Computed values

CaPdRuGe2 (space group I-4m2) was studied in mBEEF, where its electronic density of states near the Fermi level (within about 0.4 eV) equals 0.354 states/eV per atom.
A neutral Si vacancy (site 3 of 3) in Sn3Ge2Si3 (space group P3m1) (32-atom cell) was studied in PBEsol, where its electronic density of states near the Fermi level (within about 0.4 eV) equals 0.253 states/eV per atom.
Within PBEsol, Sn6TeSe3S4 (space group P1) is found to have an electronic density of states near the Fermi level (within about 0.4 eV) of 0.359 states/eV per atom and an excess enthalpy over a mechanical mixture of C2/m Sn3Te2S2 and C2/m Sn3Se2S2 of 4.056 meV/atom.
Within PBEsol, F_N (site 2 of 2) in Nb6CN2 (space group P312) (1 out of 6) is found to have an electronic density of states near the Fermi level (within about 0.4 eV) of 0.410 states/eV per atom.
Within rMS-RPBEl, CuCoGaO4 (space group Imma) (remark: not the ground state) is found to have an electronic density of states near the Fermi level (within about 0.4 eV) of 0.511 states/eV per atom, a spin polarization near EF of -4.37 % and a maximum atom-resolved spin moment of 2.651 μB.
Cr_Mo in Mo4MnB2Si (space group Fmmm) (1 out of 16) was studied in HSEsol (remark: not the ground state), where its electronic density of states near the Fermi level (within about 0.4 eV) equals 0.370 states/eV per atom, its spin polarization near EF equals 26.59 %, its total spin moment per cell equals 14.18 μB and its maximum atom-resolved spin moment equals 3.252 μB.
Rh15Ir2Pt19 (space group Cm) (middle pair) was studied in r²SCAN-L, where its electronic density of states near the Fermi level (within about 0.4 eV) equals 1.560 states/eV per atom.
Sb_V (site 1 of 2) in Zn2V3O8 (space group C2/m) (1 out of 6) was studied in PBEsol, where its electronic density of states near the Fermi level (within about 0.4 eV) equals 0.315 states/eV per atom, its spin polarization near EF equals 38.08 %, its total spin moment per cell equals 1.979 μB and its maximum atom-resolved spin moment equals 1.053 μB.
Within HSE06, La_Y in YRu2GeC (space group Cmcm) (25% La substitution) is found to have an electronic density of states near the Fermi level (within about 0.4 eV) of 0.409 states/eV per atom.
A neutral P vacancy in HfRh6SiP3 (space group P-6) (33-atom cell) was studied in r²SCAN+SOC, where its electronic density of states near the Fermi level (within about 0.4 eV) equals 0.473 states/eV per atom.
Within r²SCAN, Y6In2CO (space group Fm-3m) is found to have an electronic density of states near the Fermi level (within about 0.4 eV) of 0.405 states/eV per atom.
Zr_Ta in TiTaGe (space group I4/mmm) (1 out of 10) was studied in r²SCAN, where its electronic density of states near the Fermi level (within about 0.4 eV) equals 0.615 states/eV per atom.